formula, space group, case, method, remark, result
Zn6Ir3Ta2Hf, Cmm2, -, DFT (r2SCAN), -, DOS within ~0.4 eV of EF 0.445 states/eV per atom
Pd3Si, Pm-3m, -, DFT-PBEsol, -, DOS within ~0.2 eV of EF 0.290 states/eV per atom; mean Fermi velocity ⟨vF⟩ 2.361 10⁵ m/s; isotropic shear modulus μ (Hill approximation) 74.36 GPa; E_Hill 199.4 GPa; C11 278.4 GPa; C12 174.1 GPa
MoWCoNi2Si4, C2, at 12 GPa, DFT (r2SCAN), -, maximum first-shell Co–neighbour separation r_max 2.502 Å; (V − V0)/V0 -5.314 %
nitronium nitrate (N2O5), -, -, LMBJ, doubtful, hole effective mass mh* harmonically averaged over directions 6.748 mₑ
Bi2MgN, P63/mmc, -, MVS, doubtful, DOS within ~0.2 eV of EF 0.382 states/eV per atom
Co2IrTi3, P-3m1, -, MACE-MPA-0 (machine-learned potential), -, C44 28.64 GPa; polycrystalline Poisson's ratio ν (Hill average) 0.401; vL (polycrystal) 5.066 km/s; S-wave velocity of the polycrystalline material 2.058 km/s; Debye characteristic temperature from elastic data 287.9 K
LiNGeO, R-3, -, MACE-MPA-0 (machine-learned potential), -, lowest zone-center optical phonon frequency (negative if imaginary) 64.47 cm-1
C5H4F2OS2, C2/c, -, HSE06+D3(BJ), -, bulk elastic modulus 8 GPa